| Compound | Symmetry | Method | Extinction ratio of the wire grid at 248 nm [dB] | WGP transmittance at 248 nm [%] |
|---|---|---|---|---|
| tetragonal In4MgSc3 | I4/mmm | Meep, on r²SCAN+rVV10 | 27.8 | 53 |
| paramelaconite (Cu4O3) | - | Meep, on r²SCAN with the gap of HSE06 | 21.3 | 52 |
| CaMn2Al10 | Fmmm | Meep, on r²SCAN | 23.4 | 57 |
| rhombohedral BiIn2Te | R-3m | Meep, on r²SCAN | 17.7 | 44 |
| orthorhombic Cu4Sr3As4 | Immm | Meep, on r²SCAN | 29.6 | 45 |